[r2SCAN meta-GGA] Hf₇Bi (I4/mmm, no. 139): states at the Fermi level per eV per atom of its element (Hf 5d) = 0.89, states at the Fermi level per eV per atom of its element (Bi 6s) = 0.039, states at the Fermi level per eV per atom of its element (Bi 6p) = 0.094
[r2SCAN+SOC] Cs₂PdC₂ (P-3m1, no. 164): valence spin splitting = 0.00 meV, valence spin splitting coefficient α = 0.00 eV Å, conduction spin splitting = 0.00 meV, conduction spin splitting coefficient α = 0.00 eV Å
[r2SCAN+U] ferric phosphate (Pbca, no. 61): formation energy = -2.17 eV per atom; vs experimental value: FePO4 (phase not stated): formation enthalpy -1297 kJ/mol
[r2SCAN meta-GGA] RbK2ScV2O8 (P-3m1): distance to the next valence band = 0.00 eV
[r2SCAN meta-GGA] Ba₂AgGeSi₂ (Fmmm, no. 69): states at the Fermi level = 0.17 per eV per atom
[r2SCAN meta-GGA] La₄Ag₂In₅ (P2/m, no. 10): field gradient Vzz (Ag) = 9.85 ×10²¹ V/m², field gradient's asymmetry (Ag) = 0.23
[r2SCAN meta-GGA] EuMgAg₅ (I-4m2, no. 119), Mössbauer hyperfine parameters of 151Eu: isomer shift against EuF3 (Eu) = -8.6 mm/s, quadrupole coupling (Eu) = -2.36 mm/s, field gradient Vzz (Eu) = -1.88 ×10²¹ V/m², field gradient's asymmetry (Eu) = 0.00
[r2SCAN meta-GGA] Sr₂Cu₄AsP₃ (P-4m2, no. 115): permittivity at 633 nm (ε1) = 2.4, permittivity at 633 nm (ε2) = 4.1
[r2SCAN meta-GGA] SrPtNpO6 (P-31c), 237Np Mössbauer spectrum: isomer shift against NpAl2 (Np) = -59 mm/s
[r2SCAN meta-GGA] TiFeSb (Pnma, no. 62): resistivity times mean free path along worst axis = 54.0 ×10⁻¹⁶ Ω m²
[r2SCAN meta-GGA] Ag₄ZnIn (P4/mmm, no. 123): mean Bader charge (Ag) = -0.16 e, mean Bader charge (Zn) = 0.34 e, mean Bader charge (In) = 0.31 e
[r2SCAN shifted to the HSE06 gap] Ag₂Mg(SeO₃)₂ (C2/m, no. 12): refractive index at long wavelengths = 2.05, electronic permittivity = 4.21, refractive index at 589 nm = 2.11, birefringence at long wavelengths = 0.231, birefringence at 589 nm = 0.253, Abbe number = 24